Formula  Space group  System  Theory  Result
MgAs₄  #92  hydrogen interstitial defect  r²SCAN, against HSE06's band edges  depth of the defect's deepest level from the nearer band edge 0.40 eV; donor ionisation energy (E_C − E_D) 0.40 eV; H_i acceptor level above the VBM 1.08 eV
Ba₂NbO₄  #139  no spin  r²SCAN+rVV10  ΔE_f -3.1 eV per atom